Calculations on F on S's site in Ge2SeS in P21/m with r²SCAN+rVV10 with HSE06 band edges (remark: further charges may be stable) yield a zero phonon line (hole capture at charge -1) of 0.83 eV, a relaxation energy (hole capture at charge -1) of 0.29 eV, a mean phonon energy (hole capture at charge -1) of 18 meV, a lower bound on the Huang Rhys factor (hole capture at charge -1) of 16.4, a classical barrier to nonradiative capture (hole capture at charge -1) of 0.25 eV and an emission peak if radiative (hole capture at charge -1) of 0.54 eV.
Calculations on the rhombohedral AgCSO3F3(10-11) surface in R-3, #148 (F termination above O (out of AgO), F, C (out of CF), S, O, F (out of CF), O, Ag (out of AgO) and F, from the bulk band edges) with HSE06 yield an electron affinity of 4.63 eV.
With r²SCAN+rVV10, we obtain for PtTeBr2 in P-1 an exfoliation energy of 20.4 meV/Å², an exfoliation energy of 70 meV/atom and a layer ionisation energy of 6.76 eV.
Calculations on Gd on Ca's site in CaSc2O4 in Cmcm with r²SCAN with HSE06 band edges (remark: further charges may be stable; Its formation energy is below zero at every Fermi level, so either the crystal takes up this defect in bulk, or a competing phase that would limit it isn't listed, or that is only the error of Gd's chemical potential) yield a unpaired electrons outside 4f shells (charge +1) of 0.00 and a unpaired electrons outside 4f shells (charge 0) of 1.
With r²SCAN+U, we obtain for the monoclinic Cu2CoSiO5(11-1) surface in C2/m, #12 (a half-occupied layer of Cu termination above Cu and O) a moment within spheres of topmost atoms (Cu) of 0.19 μB and a moment within spheres of topmost atoms (Co) of 2.50 μB.
Calculations on the orthorhombic Gd2HfO5(100) surface in Cmcm, #63 (Gd2HfO5 termination above Gd2HfO5) with r²SCAN yield a moment within spheres of topmost atoms (Gd) of 6.81 μB.
With r²SCAN, we obtain for the monoclinic BaCaGaF7(001) surface in P2/c, #13 (3 F termination above Ba) an outer atoms move out from slab middle (F) of -0.03 Å.
With r²SCAN, we obtain for the (021) surface of Ba3LaIr2O9 in C2/c (ending in La over Ba and, on the other side, ending in BaO over BaO and Ba2O6) a mean surface energy of 1.04 J/m² and a mean tensile surface stress averaged over directions of 0.7 N/m.
With r²SCAN with HSE06 band edges, we obtain for S on Ga's site in Ag2GaBS4 in I-4 (in the growth that favours it most) a formation energy with Fermi level at valence band top (charge +1) of 1.97 eV, a formation energy with Fermi level at valence band top (charge 0) of 2.16 eV, a formation energy with Fermi level at valence band top (charge -1) of 3.18 eV, a formation energy with Fermi level at valence band top (charge -2) of 5.05 eV and a formation energy with Fermi level at valence band top (charge -3) of 7.00 eV.
Calculations on the tetragonal Rb3CrF7(110) surface in P4/mbm, #127 (a half-occupied layer of Rb2F2 termination above Rb) with r²SCAN+U yield a moment within spheres of topmost atoms (Cr) of 1.62 μB.
Calculations on an isolated La impurity in Ta3AlC2 MAX phase with r²SCAN (remark: it replaces Ta) yield a heat of solution at saturation of 3.87 eV and a change of volume of 14.4 Å³ per solute atom.
Calculations on the (001) surface of RuRh4Al5 in P4/mmm (ending in half a plane of Al over Rh, Al and Rh) with r²SCAN yield a work function of 4.28 eV.
With r²SCAN+rVV10, we obtain for the α-Mg3Sb2(0001) surface (a half-occupied layer of Mg termination above Sb) an outer atoms move out from slab middle (Mg) of -0.90 Å.
With r²SCAN, we obtain for the orthorhombic MnRhSi(101) surface in Pnma, #62 (MnSi termination above Mn) a surface energy of 1.73 J/m2.
With r²SCAN+rVV10 with HSE06 band edges, we obtain for the point defect F_S in monoclinic BaGeSiS4 in P21/m, #11 (4f (0.29, 0.5, 0.59), growth limit minimizing the defect's ΔH_f) a formation energy with Fermi level at valence band top (charge +1) of -0.69 eV and a formation energy with Fermi level at valence band top (charge -1) of 3.40 eV.
Calculations on an electron trapped by its own lattice distortion in hexagonal MgMoN2 in P63/mmc, #194 with r²SCAN (remark: no self-trapped carrier was found) yield a trapping energy of 0.00 eV.
With HSE06, we obtain for the monoclinic Ba2UO2(PO4)2(001) surface in C2/m, #12 (O termination above O and Ba, from the bulk band edges) an ionization potential of 7.52 eV.
With HSE06, we obtain for migration of the Sn_In–V_In pair in In2O3 (bixbyite, doubly negative) (remark: r2SCAN's value in the smaller cell, where this and the later corrections are taken, differs from the larger cell's by 0.28 eV; this method missed its lab check) a migration barrier (in all three dimensions) of 2.78 eV.
Calculations on a statistically disordered mixed crystal of Co2MnSi0.25Sn0.75 in Fm-3m, #225 with r²SCAN yield a mean sizes of spin moments in atomic spheres (Co) of 1.05 μB, a mean sizes of spin moments in atomic spheres (Mn) of 3.29 μB, a mean sizes of spin moments in atomic spheres (Sn) of 0.05 μB and a mean sizes of spin moments in atomic spheres (Si) of 0.07 μB.
With CCSD(T) embedded in RPA+, we obtain for I vacancy diffusion in KI (rock-salt, singly positive) a migration barrier (one hop, over the shortest distance, 5.02 Å) of 0.69 eV.
Calculations on the point defect Li_i in baddeleyite-type TiO2 (under the most favorable growth conditions for the defect) with r²SCAN with HSE06 band edges (remark: further charges may be stable) yield a formation energy with Fermi level in mid gap of 0.57 eV.
With r²SCAN, we obtain for the Hf_Al–Hf_Al complex in theta-Al2O3 in C2/m, #12 (remark: the host may rearrange around Hf_Al–Hf_Al(-1)) a transition level above valence band (0/-1) of 5.01 eV.
With r²SCAN, we obtain for the point defect V_Ru⁰ in orthorhombic Ru2Si3 (4c site (0, 0.04, 0.25), under Ru-rich conditions) a formation energy of 3.71 eV.
Calculations on Hf on Cd's site in wurtzite CdSe in P63mc (in the growth that favours it most) with r²SCAN+rVV10 with HSE06 band edges (remark: further charges may be stable) yield a formation energy with Fermi level at valence band top (charge +2) of -1.22 eV, a formation energy with Fermi level at valence band top (charge +1) of 0.29 eV and a formation energy with Fermi level at valence band top (charge 0) of 1.86 eV.